Formula, Case, Method, Remark, Segregation energy from a substitutional site in bulk Rh (negative if bound) (most stable site) [eV]
Cu-doped Rh Σ5 (310)[001] symmetric tilt grain boundary (fcc), solute concentration at the boundary of 1 atom/0.91 nm², r²SCAN, this method missed its lab check, -0.17